Within HSE, a neutral Al vacancy in Ti2Ru2NiAl (P3m1) (36-atom cell) is found to have an electronic density of states near the Fermi level (within about 0.4 eV) of 0.484 states/eV per atom.

Within HSE, the neutral H interstitial in ordered Ba₀.₇₅Sr₀.₂₅Mg (P4/mmm) (32 atoms/cell) is found to have an electronic density of states near the Fermi level (within about 0.4 eV) of 0.794 states/eV per atom.

Within HISS, Mg substituting for Zn (site 3 of 3) in SrCa2Zn9 (C2/m) (1 in 27) is found to have an electronic density of states near the Fermi level (within about 0.4 eV) of 0.339 states/eV per atom.

Within r²SCAN, Ag incorporated on the Mg sublattice in Mg₂Cu₃P (P6₃/mmc) (1 out of 12) is found to have an electronic density of states near the Fermi level (within about 0.4 eV) of 0.193 states/eV per atom.

Within r2SCAN+SOC, W incorporated on the Al sublattice in manganese aluminum (Pm3̄m) (W doping level: 25%) (remark: doubtful: the run may have ended in a false, metastable or unconverged electronic or spin state) is found to have an electronic density of states near the Fermi level (within about 0.4 eV) of 0.660 states/eV per atom, a net spin magnetization integrated over the cell of 5.011 μB and a highest spin magnetic moment among all atomic sites of 1.454 μB.

Within GGA-PBEsol, Cl substituting for Ni (site 2 of 2) in La4Ni3O8 (I4/mmm) (1 in 6) is found to have an electronic density of states near the Fermi level (within about 0.4 eV) of 0.522 states/eV per atom, a spin polarisation in the vicinity of the Fermi level of -34.58 %, a net spin magnetization integrated over the cell of 2.939 μB and a highest spin magnetic moment among all atomic sites of 1.119 μB.

Br substituting for Se (site 7 of 10) in ZrSnPt3Se10 (P3m1) (1 in 30) was studied in rVV10, where its electronic density of states near the Fermi level (within about 0.4 eV) equals 0.274 states/eV per atom.

Within GGA-PBEsol, a neutral Pt vacancy defect in W₂RuPt (I4/mmm) (32 atoms/cell) is found to have an electronic density of states near the Fermi level (within about 0.4 eV) of 0.587 states/eV per atom.

Within GGA-PBEsol, SrMg3Cu8 (P3m1) is found to have an electronic density of states near the Fermi level (within about 0.4 eV) of 0.356 states/eV per atom.

Within r2SCAN+D3(BJ)-ATM, a neutral Ge vacancy defect (site 2 of 2) in ordered Sn₀.₅Ge₀.₂Si₀.₃ (Imm2) (30 atoms/cell) is found to have an electronic density of states near the Fermi level (within about 0.4 eV) of 0.220 states/eV per atom.

Within DFT-LDA, a neutral Ta vacancy (site 1 of 2) in HfTa2VC3 (R3m) (28-atom cell) is found to have an electronic density of states near the Fermi level (within about 0.4 eV) of 0.532 states/eV per atom.

Li incorporated on the Ta sublattice in tantalum heminitride (P3̄1m) (1 out of 18) was studied in DFT-LDA, where its electronic density of states near the Fermi level (within about 0.4 eV) equals 0.330 states/eV per atom.

Within DFT-LDA, a neutral Ca vacancy defect (next to 9 Ca and 3 La) in Ca₃La₂ (R3̄m) (35 atoms/cell) is found to have an electronic density of states near the Fermi level (within about 0.4 eV) of 1.367 states/eV per atom.

Rh incorporated on the Pt sublattice (site 1 of 2) in TiPt₃Te₈ (P3̄m1) (1 out of 12) was studied in r2SCAN+D3(BJ), where its electronic density of states near the Fermi level (within about 0.4 eV) equals 0.465 states/eV per atom.

Nb₃Si₂ (P4/mbm) was studied in GGA-PBEsol, where its electronic density of states near the Fermi level (within about 0.4 eV) equals 0.595 states/eV per atom.

Li incorporated on the Fe sublattice in NaFeH₃ (P6₃/mmc) (1 out of 6) was studied in GGA-PBEsol, where its electronic density of states near the Fermi level (within about 0.4 eV) equals 0.272 states/eV per atom, its spin polarisation in the vicinity of the Fermi level equals -83.55 %, its net spin magnetization integrated over the cell equals 9 μB and its highest spin magnetic moment among all atomic sites equals 2.691 μB.

Within HISS, a neutral Cu vacancy defect in CaNiCuSi₂ (I4̄m2) (25 atoms/cell) is found to have an electronic density of states near the Fermi level (within about 0.4 eV) of 0.355 states/eV per atom.

Within HSE, W incorporated on the Ta sublattice (10-fold site) in Ta₂RuSi₂ (C2/m) (1 out of 12) is found to have an electronic density of states near the Fermi level (within about 0.4 eV) of 0.307 states/eV per atom.

Within DFT-LDA, Np₂NSb (R3̄m) (remark: doubtful: it relaxed to a cell whose proportions differ from the given one's by over 8%) is found to have an electronic density of states near the Fermi level (within about 0.4 eV) of 2.364 states/eV per atom, a spin polarisation in the vicinity of the Fermi level of 58.82 % and a highest spin magnetic moment among all atomic sites of 2.326 μB.

Within r2SCAN+D3(BJ), V substituting for Nb in 1T-NbS2 (P-3m1) (1 in 9) is found to have an electronic density of states near the Fermi level (within about 0.4 eV) of 0.441 states/eV per atom, a spin polarisation in the vicinity of the Fermi level of 1.30 % and a highest spin magnetic moment among all atomic sites of 1.746 μB.

Cu substituting for Pt in BaPtGe3 (I4mm) (1 in 5) was studied in HSE, where its electronic density of states near the Fermi level (within about 0.4 eV) equals 0.282 states/eV per atom.

A neutral Au vacancy defect (next to 1 Au and 11 Cu) in Au₃Cu₁₃ (Amm2) (32 atoms/cell) was studied in r²SCAN, where its electronic density of states near the Fermi level (within about 0.4 eV) equals 0.296 states/eV per atom.

A neutral Ca antisite on the Pt site (site 1 of 3) in Ca₂Pt₄Al₃Si (P4̄m2) (30 atoms/cell) was studied in GGA-PBEsol, where its electronic density of states near the Fermi level (within about 0.4 eV) equals 0.465 states/eV per atom.

Within SOGGA, a neutral Hf vacancy (site 3 of 3) in Hf5Ga2C3 (P-1) (30-atom cell) is found to have an electronic density of states near the Fermi level (within about 0.4 eV) of 0.308 states/eV per atom.

Within GFN1-xTB (tight binding), Ge₇C₅ (Cm) is found to have an electronic density of states near the Fermi level (within about 0.4 eV) of 0.116 states/eV per atom.

Within DFT-LDA, the neutral N interstitial in Mg₉In₂Sn (P4/mmm) (24 atoms/cell) is found to have an electronic density of states near the Fermi level (within about 0.4 eV) of 0.380 states/eV per atom.

Within HSE12s, the neutral B interstitial in Ti₅Se₈ (C2/m) (26 atoms/cell) is found to have an electronic density of states near the Fermi level (within about 0.4 eV) of 0.373 states/eV per atom.

Within GGA-PBEsol, LaZrNi4Ga2 (P-6m2) is found to have an electronic density of states near the Fermi level (within about 0.4 eV) of 0.694 states/eV per atom, a modulus of rigidity (Hill average) of 38.97 GPa, an E_Hill of 105.3 GPa, an elastic stiffness constant C11 of 201.5 GPa, an elastic stiffness constant C12 of 113.0 GPa and an elastic stiffness constant C13 of 78.19 GPa.

Hf incorporated on the Sc sublattice in MgScNiCu (F4̄3m) (1 out of 8) was studied in GGA-PBEsol, where its electronic density of states near the Fermi level (within about 0.4 eV) equals 0.654 states/eV per atom.

Sc incorporated on the Hf sublattice (site 4 of 4) in ordered Hf₀.₈₇₅Ti₀.₁₂₅C (C2/m) (Sc doping level: 14.3%) was studied in GGA-PBEsol, where its electronic density of states near the Fermi level (within about 0.4 eV) equals 0.200 states/eV per atom.

O incorporated on the N sublattice (site 1 of 2) in Hf₂ZrN₂ (R3m) (1 out of 14) was studied in r2SCAN+D3(BJ)-ATM, where its electronic density of states near the Fermi level (within about 0.4 eV) equals 0.541 states/eV per atom.

In incorporated on the Zn sublattice in ZnNi₂Se₄ (I4₁/amd) (1 out of 4) was studied in DFT-LDA, where its electronic density of states near the Fermi level (within about 0.4 eV) equals 0.624 states/eV per atom.